Computed values

At the PBEsol level, CrTiHfN3 [P3m1] (+1% (0001) biaxial strain) shows a density of states within about 0.2 eV of the Fermi level of 0.416 states/eV per atom, a spin polarisation near the Fermi level of 9.61 % and a largest spin moment on one atom of 2.411 μB.

At the LDA+U level, SrCaCo2O5 [Pmmm] shows a density of states within about 0.2 eV of the Fermi level of 0.131 states/eV per atom, a spin polarisation near the Fermi level of -43.13 % and a largest spin moment on one atom of 2.667 μB.

At the vdW-DF-C09 level, Hg2AsI [R3m] shows a density of states within about 0.2 eV of the Fermi level of 0.042 states/eV per atom, a shear modulus (Hill average) of 5.97 GPa, a Young's modulus (Hill average) of 16.94 GPa, an elastic constant C33 of 37.60 GPa and an elastic constant C44 of 0.90 GPa.

According to PBE, CrMnSi2 [P21] (under uniaxial strain of +3% in the [010] direction) has a density of states within about 0.2 eV of the Fermi level of 0.806 states/eV per atom, a spin polarisation near the Fermi level of 5.82 %, a largest spin moment on one atom of 1.258 μB, an energy relative to the unstrained cell of 9.470 meV/atom and a uniaxial stress, positive in tension of 8.046 GPa.

According to r2SCAN, rock-salt HfN has a density of states within about 0.2 eV of the Fermi level of 0.291 states/eV per atom and a mean Fermi velocity of 11.27 10⁵ m/s.

According to PBEsol, RbC8 [P6/mmm] has a density of states within about 0.2 eV of the Fermi level of 0.239 states/eV per atom.

At the PBEsol level, Ag3In3Bi2 [Pm] (+1% (001) biaxial strain) shows a density of states within about 0.2 eV of the Fermi level of 0.399 states/eV per atom, an energy relative to the unstrained cell of -0.020 meV/atom and a mean in-plane stress, positive in tension of -0.255 GPa.

At the PBEsol level, LaCo2Ge2 [I4/mmm] shows a density of states within about 0.2 eV of the Fermi level of 0.877 states/eV per atom, a Drude plasma energy (mean over directions) of 3.833 eV, a Drude plasma energy (in the basal plane) of 3.060 eV, a Drude plasma energy (along c) of 5.034 eV, a resistivity times mean free path, ρλ (mean over directions) of 13.47 10⁻¹⁶ Ω m² and a resistivity times mean free path, ρλ (in the basal plane) of 18.32 10⁻¹⁶ Ω m².

At the LAK level, Nb5C2N3 [C2/m] shows a density of states within about 0.2 eV of the Fermi level of 0.408 states/eV per atom.

At the PBE level, Cu2OSe [P-4m2] (+1.6% (001) biaxial strain, out-of-plane dimension fixed) shows a density of states within about 0.2 eV of the Fermi level of 0.451 states/eV per atom, a mean Fermi velocity of 4.606 10⁵ m/s, an energy relative to the unstrained cell of 3.876 meV/atom and a mean in-plane stress, positive in tension of 2.584 GPa.

According to PBE, L10 PtPd (-1.5% (001) biaxial strain) has a density of states within about 0.2 eV of the Fermi level of 1.791 states/eV per atom.

According to LAK, FeNi2 [Cmmm] has a density of states within about 0.2 eV of the Fermi level of 0.655 states/eV per atom, a spin polarisation near the Fermi level of -63.54 % and a largest spin moment on one atom of 3.148 μB.

According to PBE, alpha-MoSi2 [I4/mmm] (at 4 GPa) has a density of states within about 0.2 eV of the Fermi level of 0.083 states/eV per atom.

At the PBE level, L12 ScPt3 [Pm-3m] shows a density of states within about 0.2 eV of the Fermi level of 0.709 states/eV per atom and a mean Fermi velocity of 3.773 10⁵ m/s.

At the PBE+D3(BJ) level, CdPb2CuO4 [Pmm2] (at 6 GPa) shows a density of states within about 0.2 eV of the Fermi level of 0.146 states/eV per atom, a spin polarisation near the Fermi level of 39.36 % and a largest spin moment on one atom of 0.431 μB.

According to LDA, TiMo3C4 [P3m1] has a density of states within about 0.2 eV of the Fermi level of 0.484 states/eV per atom.